Calculated properties

Task: estimate the PBE+rVV10L result for Ca2CuFeO4 (P4/mmm) ((001) in-plane biaxial strain of +3.6%, no out-of-plane cell relaxation).
Answer: magnetization M 0.44 μB per atom

Task: estimate the r2SCAN result for Co4GeSi3 (R3) (ε_biax = -0.75% in the (0001) plane).
Answer: energy relative to the unstrained structure 1.665 meV atom⁻¹ and mean in-plane stress σ∥ (positive = tensile) -3.239 GPa